rev-vdW-DF2 predicts that the IrO(hfac) species adsorbed on a (211)-oriented iridium surface (hfac: hexafluoroacetylacetonate) (remark: this method missed its lab check) has a formation energy (against Ir(s), H2O(g), CH4(g), HF(g) and H2(g)) of 8.66 eV.
rev-vdW-DF2 predicts that SiN(C(CH$_3$)(NCH(CH$_3$)$_2$))(CH(CH$_3$)$_2$)(ad) on the (100) face of CoSi ending in a mixed Co–Si layer (remark: this method missed its lab check) has a formation energy (against CH4(g), NH3(g), SiH4(g) and H2(g)) of 4.83 eV.
RPBE//rev-vdW-DF2 gives SiH$_3$ on Mo(110) with 7.1 preadsorbed F atoms per nm² (simulation cell of 1.12 nm² in the surface plane) (remark: the same calculation in rev-vdW-DF2 missed its lab check on clean surfaces; the layer rearranges into a higher form than its reference, and a lower one may exist; an adsorbed state may be short-lived) a formation energy (against SiH4(g) and H2(g)) of -0.79 eV and a change in adsorption energy from the clean surface (positive if weaker) of 0.82 eV.
optB88-vdW//rev-vdW-DF2 predicts that CH3C(C)C(C)CH3 adsorbed on Ru(10-11) (remark: the same calculation in rev-vdW-DF2 missed its lab check) has a formation energy (against CH4(g) and H2(g)) of 3.77 eV.
optB88-vdW//rev-vdW-DF2 gives atomic B adsorbed on Al-terminated Al3Ta(110) (remark: the same calculation in rev-vdW-DF2 missed its lab check) a formation energy (against BH3(g) and H2(g)) of 0.64 eV.
r2SCAN+rVV10//rev-vdW-DF2 gives Al(N(CH$_3$)$_2$)3Br on Al-terminated Al$_3$Ti(110) (remark: the same calculation in rev-vdW-DF2 missed its lab check) a formation energy (against Al(s), HBr(g), CH4(g), NH3(g) and H2(g)) of 1.60 eV.
HSE06 gives interstitial oxygen near the interface between amorphous HfO$_2$ and the underlying amorphous In$_3$GaZn$_2$O$_8$ (5.8 Å into the amorphous In3GaZn2O8 from interface 2, bonded to 1 O at charge +2, bonded to 1 Ga + 2 In + 1 Zn at charge -2, Fermi level at the VBM of amorphous In3GaZn2O8, against O2 molecules) (remark: one site in one model; the defect moves or rebonds away from this site; not checked against measurements) a formation energy (charge 0) of 1.21 eV and a formation energy (charge -1) of 3.07 eV.
HSE06 predicts that the N dopant at the O site of amorphous In-Zn-O with cation ratio In:Zn = 1:3 (O site originally coordinated by two Zn (1.92, 2.15 Å) and two In (2.17, 2.43 Å), Fermi level at the CBM, relative to ½N$_2$ and ½O$_2$) (remark: a learned potential made the glass; not checked against measurements, and a related check on crystals missed; a single hole may be bound too weakly; one site in one model; includes a lasting rearrangement of the glass) has a formation energy (charge 0) of 4.88 eV.
DD-PBE0 predicts that a-InGaZnO (In:Ga:Zn = 4:1:1) with one O atom replaced by N (where the host O had bonds of 2.07 Å to Ga and 2.18, 2.19 and 2.20 Å to In, Fermi level at the bottom of the conduction band, with respect to 1/2 N$_2$ and 1/2 O$_2$) (remark: a learned potential made the glass; not checked against measurements, and a related check on crystals missed; one site in one model) has a formation energy (charge +1) of 5.88 eV and a formation energy (charge -1) of 4.30 eV.
r2SCAN+rVV10//rev-vdW-DF2 gives cyclo[CH2CH2CH2CHCHCH] adsorbed on Mo/N-terminated β-Mo2N(001) (remark: the same calculation in rev-vdW-DF2 missed its lab check) a formation energy (against CH4(g) and H2(g)) of 4.14 eV.
rev-vdW-DF2 gives surface-bound CH$_2$CC on silicon-terminated NiSi$_2$(111) (remark: this method missed its lab check) a formation energy (against CH4(g) and H2(g)) of 4.63 eV.
HISS predicts that an H2O impurity (one molecule, intact or as two OH) in amorphous 2:1:2 In-Ga-Zn oxide (at a site beside a void where it rests at charge 0 as two hydroxyls, with O bonded to Zn at 2.09 Å, In at 2.25 Å, In at 2.29 Å, and O bonded to Zn at 1.95 Å, In at 2.30 Å, Fermi level at the conduction band minimum, against water vapour) (remark: a learned potential made the glass; not checked against measurements, and a related check on crystals missed; without dispersion; one site in one model) has a formation energy (charge 0) of -1.19 eV.
rev-vdW-DF2 predicts that cyclo-[CCHCHCHCH] on Si-terminated Mo$_5$Si$_3$(110) (remark: this method missed its lab check) has a formation energy (against CH4(g) and H2(g)) of 5.41 eV.
HISS gives the N dopant at the O site of amorphous Ga-Zn-O with cation ratio Ga:Zn = 1:1 (where the host O had bonds of 1.83 Å to Ga and 1.97, 2.07 and 2.31 Å to Zn, Fermi level at the bottom of the conduction band, with respect to 1/2 N$_2$ and 1/2 O$_2$) (remark: a learned potential made the glass; not checked against measurements, and a related check on crystals missed; one site in one model) a formation energy (charge +1) of 6.88 eV and a formation energy (charge -1) of 3.42 eV.
DD-PBE0 gives interstitial molecular O$_2$ in amorphous indium zinc oxide (In:Zn = 1:2) (at a site beside a void where it rests at charge -1 as a superoxide ion, with O bonded to Zn at 2.08 Å, Zn at 2.15 Å, Zn at 2.49 Å, and O bonded to In at 2.22 Å, In at 2.47 Å, Fermi level at the conduction band minimum, against O2 gas) (remark: a learned potential made the glass; not checked against measurements, and a related check on crystals missed; without dispersion; one site in one model) a formation energy (charge -2) of -0.23 eV.
HSE06 predicts that interstitial F in amorphous In-Ga-Zn oxide (In:Ga:Zn = 1:1:2) (at a site where it rests at charge -1 as a fluoride ion, with F bonded to Zn at 2.01 Å, In at 2.16 Å, Fermi level at the conduction band minimum, against ½F2) (remark: a learned potential made the glass; not checked against measurements; one site in one model) has a formation energy (charge -1) of -3.53 eV.
RPBE//rev-vdW-DF2 gives Al(CH3CH(CH2)CH3)(hfac) adsorbed on Al-terminated θ-CuAl2(001) (hfac: hexafluoroacetylacetonate) (remark: the same calculation in rev-vdW-DF2 missed its lab check) a formation energy (against Al(s), CH4(g), H2O(g), HF(g) and H2(g)) of 12.18 eV.
optB88-vdW//rev-vdW-DF2 predicts that SiH$_2$/TiSi(210) (Si termination, lattice parameters b < c < a) (remark: the same calculation in rev-vdW-DF2 missed its lab check) has a formation energy (against SiH4(g) and H2(g)) of -0.53 eV.
HSE06 gives a-InGaZnO (In:Ga:Zn = 5:1:6) with one O atom replaced by N (O site with initial bond lengths O–Zn 1.94, 1.97, 2.03 Å and O–In 2.10 Å, Fermi level at the CBM, chemical potentials from ½N$_2$ and ½O$_2$) (remark: a learned potential made the glass; not checked against measurements, and a related check on crystals missed; a single hole may be bound too weakly; one site in one model) a formation energy (charge 0) of 4.97 eV.
rev-vdW-DF2 gives the Si-terminated MoSi$_2$(10$\bar{1}$1) slab (hexagonal bulk structure) with SiHN(CH$_3$)$_2$ adsorbed (remark: this method missed its lab check) a formation energy (against CH4(g), NH3(g), SiH4(g) and H2(g)) of -0.04 eV.
optB88-vdW//rev-vdW-DF2 gives CH$_2$OH on a ScSi(010) surface terminated by both Sc and Si atoms (indexed with c < a < b) (remark: the same calculation in rev-vdW-DF2 missed its lab check) a formation energy (against CH4(g), H2O(g) and H2(g)) of 0.45 eV.
RPBE gives an adsorbed Rh atom on fcc-Rh(100) (ideal bulk-truncated surface) (remark: not checked against measurements) a formation energy (against the bulk) of 0.66 eV.
DD-PBE0 gives N on O's site in amorphous In-Ga-Zn oxide (In:Ga:Zn = 2:3:1) (at an O site originally bonded to Ga at 1.91 Å, Zn at 1.95 Å, Zn at 1.98 Å, In at 2.20 Å, Fermi level at the conduction band minimum, against ½N2 and ½O2) (remark: a learned potential made the glass; not checked against measurements, and a related check on crystals missed; one site in one model) a formation energy (charge -1) of 2.89 eV.
r2SCAN+rVV10//rev-vdW-DF2 predicts that Cu(hfac) adsorbed on Cu(111) (hfac: hexafluoroacetylacetonate) (remark: the same calculation in rev-vdW-DF2 missed its lab check) has a formation energy (against Cu(s), H2O(g), CH4(g), HF(g) and H2(g)) of 10.12 eV.
rev-vdW-DF2 predicts that WCl adsorbed on Si-terminated tetragonal WSi2(112) (remark: this method missed its lab check) has a formation energy (against W(s), HCl(g) and H2(g)) of -1.04 eV.
rev-vdW-DF2 gives CHCC/NiAl(110) with mixed Al/Ni termination (remark: this method missed its lab check) a formation energy (against CH4(g) and H2(g)) of 5.10 eV.
r2SCAN gives a-InGaZnO (In:Ga:Zn = 3:2:1) with one O atom replaced by N (O site with O–In bonds of 2.08, 2.13 and 2.27 Å before defect formation, ε$_F$ at the CBM, μ = ½E(N$_2$) and ½E(O$_2$)) (remark: a learned potential made the glass; not checked against measurements, and a related check on crystals missed; one site in one model) a formation energy (charge +1) of 5.12 eV and a formation energy (charge -1) of 3.81 eV.
optB88-vdW//rev-vdW-DF2 predicts that CH* on the Si-terminated RhSi(011) surface (MnP structure type, axes b < a < c) (remark: the same calculation in rev-vdW-DF2 missed its lab check) has a formation energy (against CH4(g) and H2(g)) of 2.03 eV.
r2SCAN+rVV10//rev-vdW-DF2 predicts that HCO/CoSi$_2$(110) with mixed Co/Si termination (remark: the same calculation in rev-vdW-DF2 missed its lab check) has a formation energy (against CH4(g), H2O(g) and H2(g)) of 1.39 eV.
HSE06 (relaxed in HSE06) predicts that interstitial fluorine in amorphous indium gallium zinc oxide (In:Ga:Zn = 1:2:1) (site of a twofold-coordinated fluoride anion at charge -1, F–Ga distances of 1.89 and 2.21 Å, Fermi energy at the conduction band edge, with respect to ½F$_2$) (remark: a learned potential made the glass; not checked against measurements; one site in one model) has a formation energy (charge -1) of -3.49 eV.
HSE06 predicts that interstitial F in amorphous In-Ga oxide (In:Ga = 1:5) (at a site where it rests at charge -1 as a fluoride ion, with F bonded to In at 2.15 Å, In at 2.30 Å, Fermi level at the conduction band minimum, against ½F2) (remark: a learned potential made the glass; not checked against measurements; one site in one model) has a formation energy (charge -1) of -2.92 eV.
optB88-vdW//rev-vdW-DF2 predicts that COOH/NiSi(111) with mixed Ni/Si termination (remark: the same calculation in rev-vdW-DF2 missed its lab check) has a formation energy (against H2O(g), CH4(g) and H2(g)) of 0.96 eV.